We ran r²SCAN on tetragonal barium platinum silver silicide Ba2Pt3AgSi4 (#115) and found that its shear modulus is 42.8 GPa, its Young's modulus is 113 GPa, its Poisson ratio is 0.31, its density is 8.96 g/cm³, its hydrostatic bulk modulus is 99.7 GPa and its universal anisotropy index is 0.68.